First-principles data

## alpha-quartz SiO2 [P3221], Os on Si's site, charge +1, spin 1/2, about C2 symmetry, nucleus: O with 1 Si at 1.67 Å and 1 Os at 1.83 Å, 1.83 Å from the atom with the most spin, mean of 2 alike
DD-PBE0 on HSE06 geometries results
¹⁷O isotropic hyperfine coupling constant: -9.79 MHz
¹⁷O anisotropic hfi parameter (A∥ − a)/2: -17.7 MHz
quadrupolar coupling constant χ of oxygen-17: -6.92 MHz
N↑ − N↓ in the atom's Voronoi cell: 0.081 electrons